First-principles data

We ran evGW0@r2SCAN on ordered Mg0.25Cd0.25Hg0.5Se (I-42m) (+1.6% uniaxial strain along [100], other dimensions held) and found that its theoretical band gap is 0.9 eV.
We ran GW (G₀W₀@HSE06) on CdMg2Te6Zn3 (P3m1) (+1.6% biaxial strain in the (0001) plane) and found that its theoretical band gap is 2.5 eV.